Simulation summary

Crystal	System	Functional	Remark	Result
amorphous In-Ga-Zn-O (In:Ga:Zn = 1:3:6)	O atom (neighbours Ga at 1.86 Å (which has 5 O), Zn at 1.87 Å (4 O), Zn at 1.91 Å (4 O); 2.98 Å from the defect) at an O vacancy (charge +2; the missing O was bonded to 1 Ga and 3 Zn; nearest metals Zn at 1.7 Å, Ga at 2.3 Å, Ga at 2.6 Å, Zn at 2.8 Å and Zn at 2.8 Å), 1 eV smearing, energy calibration from the experimental ZnO peak position	LAK with a full core hole on r2SCAN geometries	not checked against measurements; a learned potential made the glass; includes a lasting rearrangement of the glass	peak cross-section of the O K-edge absorption (1st of 2 peaks) 0.96 Mb; peak cross-section of the O K-edge absorption (2nd of 2 peaks) 0.64 Mb
InGaZnO4 (amorphous, low density, 4.75 g/cm³)	O atom (neighbours Zn at 1.89 Å (which has 3 O), Zn at 1.96 Å (4 O), Zn at 2.00 Å (4 O), Zn at 2.04 Å (4 O); 2.74 Å from the defect) at an O vacancy (charge +2; the missing O was bonded to 1 In and 3 Zn; nearest metals Zn at 2.0 Å, Zn at 2.5 Å, In at 2.5 Å, Zn at 2.9 Å and Zn at 3.2 Å), 1 eV smearing, energy calibration from the experimental ZnO peak position	r2SCAN with half a core hole	not checked against measurements; a learned potential made the glass	peak cross-section of the O K-edge absorption (1st of 3 peaks) 0.92 Mb; peak cross-section of the O K-edge absorption (2nd of 3 peaks) 1.11 Mb; peak cross-section of the O K-edge absorption (3rd of 3 peaks) 0.48 Mb
amorphous In-Ga-Zn-O (In:Ga:Zn = 1:4:1)	O atom (neighbours Ga at 1.85 Å (which has 4 O), Ga at 1.91 Å (5 O), Ga at 2.05 Å (5 O); 2.34 Å from the defect) at an O vacancy (charge +2; the missing O was bonded to 1 In and 2 Ga; nearest metals Ga at 2.1 Å, Ga at 2.3 Å, Ga at 2.5 Å, In at 2.9 Å and Ga at 2.9 Å), 1 eV smearing, energy calibration from the experimental ZnO peak position	LAK with a full core hole on r2SCAN geometries	not checked against measurements; a learned potential made the glass	peak cross-section of the O K-edge absorption (1st of 3 peaks) 1.15 Mb; peak cross-section of the O K-edge absorption (2nd of 3 peaks) 0.72 Mb; peak cross-section of the O K-edge absorption (3rd of 3 peaks) 0.71 Mb
a-InZnO (In:Zn = 1:3)	O atom (of a hydroxyl; neighbours Zn at 1.91 Å (which has 4 O), In at 2.16 Å (5 O), In at 2.17 Å (6 O); H at 1.073 Å; 1.07 Å from the defect) at interstitial H (charge +1; as a hydroxyl; nearest metals Zn at 2.4 Å, Zn at 2.5 Å, In at 2.6 Å, In at 2.7 Å and In at 2.7 Å), 1 eV smearing, energy calibration from the experimental ZnO peak position	LAK with a full core hole on r2SCAN geometries	not checked against measurements; a learned potential made the glass	peak cross-section of the O K-edge absorption (1st of 2 peaks) 0.77 Mb; peak cross-section of the O K-edge absorption (2nd of 2 peaks) 1.37 Mb
amorphous Ga-Zn oxide (Ga:Zn = 1:2)	O atom (neighbours Ga at 1.84 Å (which has 4 O), Zn at 1.92 Å (4 O), Zn at 1.92 Å (4 O)), defect-free, quenched sample 6, 1 eV broadening, energy scale calibrated to ZnO's measured peak	r2SCAN with a full core hole	not checked against measurements; a learned potential made the glass	peak cross-section of the O K-edge absorption (1st of 2 peaks) 0.88 Mb; peak cross-section of the O K-edge absorption (2nd of 2 peaks) 0.90 Mb
amorphous In-Ga-Zn-O (In:Ga:Zn = 3:1:1)	O atom (neighbours Ga at 1.82 Å (which has 4 O), In at 2.08 Å (6 O), In at 2.13 Å (5 O)), pristine, quenched model 6, 1 eV broadening, energies calibrated against the measured ZnO peak	r2SCAN with a full core hole	not checked against measurements; a learned potential made the glass	peak cross-section of the O K-edge absorption (1st of 4 peaks) 1.16 Mb; peak cross-section of the O K-edge absorption (2nd of 4 peaks) 0.75 Mb; peak cross-section of the O K-edge absorption (3rd of 4 peaks) 0.77 Mb; peak cross-section of the O K-edge absorption (4th of 4 peaks) 0.58 Mb
amorphous In-Zn oxide (In:Zn = 1:2)	O atom (neighbours Zn at 1.99 Å (which has 4 O), In at 2.09 Å (6 O), In at 2.11 Å (5 O), In at 2.43 Å (6 O)), defect-free, quenched sample 7, 1 eV broadening, energy scale calibrated to ZnO's measured peak	r2SCAN with a full core hole	not checked against measurements; a learned potential made the glass	peak cross-section of the O K-edge absorption (1st of 4 peaks) 0.68 Mb; peak cross-section of the O K-edge absorption (2nd of 4 peaks) 0.73 Mb; peak cross-section of the O K-edge absorption (3rd of 4 peaks) 0.94 Mb; peak cross-section of the O K-edge absorption (4th of 4 peaks) 0.41 Mb
a-InZnO (In:Zn = 1:1)	mean spectrum of 8 random O atoms, pristine, quenched model 7, 1 eV broadening, energies calibrated against the measured ZnO peak	LAK with a full core hole on r2SCAN geometries	not checked against measurements; a learned potential made the glass	peak cross-section of the O K-edge absorption (1st of 2 peaks) 0.82 Mb; peak cross-section of the O K-edge absorption (2nd of 2 peaks) 0.74 Mb